First-principles data

formula & space group & method & remark & largest spin moment on one atom [μB] \\
\hline
MgMn2HgSTe3 & Pm & MVS & not the ground state & 4.469 \\